[r2SCAN+rVV10] Tl2CaThSe4 (P2/m): formation energy = -1.51 eV per atom
[DFT-r2SCAN] Mo2Nb5W5 (C2/m): formation energy = -0.07 eV per atom
[DFT-r2SCAN] CsF8H2Ru (C2/m): formation energy = -2.12 eV per atom
[r2SCAN+U+rVV10] Cu(C2SO4F3)2·4H2O (P-1): formation energy = -1.23 eV per atom
[DFT-r2SCAN] Au2Ba8CuRh (P2/m): formation energy = -0.34 eV per atom
[DFT-r2SCAN] S4ScSiTl (P21/m): formation energy = -1.23 eV per atom
[DFT-r2SCAN] AlCoNbNi (F-43m): formation energy = -0.41 eV per atom
[DFT-r2SCAN] In3SnY2 (Pmm2): formation energy = -0.49 eV per atom
[r2SCAN+U] Sr2La6Cu7FeO20 (Pm): formation energy = -2.42 eV per atom
[DFT-r2SCAN] AgAuTi2 (Pmma): formation energy = -0.26 eV per atom
[DFT-r2SCAN] Cu2HfIn3NiZr2 (Amm2): formation energy = -0.36 eV per atom
[DFT-r2SCAN] NbPtRhTa (Pmmm): formation energy = -0.62 eV per atom
[DFT-r2SCAN] AlCo5Ga4 (P4/mmm): formation energy = -0.26 eV per atom
[r2SCAN+rVV10] C10H8Br2Cl2CuN2 (P21/c): formation energy = -0.08 eV per atom
[DFT-r2SCAN] Sr2PtGa4Sn2 (I4/mmm): formation energy = -0.51 eV per atom
[r2SCAN+rVV10] Bi5In4 (C2/m): formation energy = 0.05 eV per atom
[r2SCAN+U] F6KNiPu (P312): formation energy = -3.20 eV per atom
[DFT-r2SCAN] PdSn2Sr (Cmcm): formation energy = -0.72 eV per atom
[r2SCAN+U+rVV10] F8Ge2W (P-1): formation energy = -2.38 eV per atom
[r2SCAN+rVV10] C12H10O4 (P-1): formation energy = -0.32 eV per atom
[r2SCAN+rVV10] FrHgLiPo2 (Cmme): formation energy = -0.71 eV per atom
[DFT-r2SCAN] Al3MnY2 (P63/mmc): formation energy = -0.51 eV per atom
[DFT-r2SCAN] CaAlCmO4 (I4mm): formation energy = -3.40 eV per atom
[DFT-r2SCAN] LaCu2Al2 (I4/mmm): formation energy = -0.42 eV per atom
[DFT-r2SCAN] K2NaPuO5 (Immm): formation energy = -2.19 eV per atom
[DFT-r2SCAN] KBaOF (R3m): formation energy = -2.79 eV per atom
[DFT-r2SCAN] CaLa2Co (R-3m): formation energy = 0.05 eV per atom
[DFT-r2SCAN] Ag2Ba2Na (P4/mbm): formation energy = -0.21 eV per atom
[DFT-r2SCAN] Ge2Th (Cmcm): formation energy = -0.65 eV per atom
[DFT-r2SCAN] CaCo2GeN (Cmcm): formation energy = -0.51 eV per atom
[r2SCAN+rVV10] Sm2Te2S (Cmcm): formation energy = -1.95 eV per atom
[DFT-r2SCAN] Ca2Mg4Zn3 (C2/m): formation energy = -0.09 eV per atom